We ran DFT (PBEsol) on AgAuIn2Sn2 (P-4m2) and found that its mixing energy relative to AgInSn and AuInSn in the F-43m structure is 1.808 meV/atom.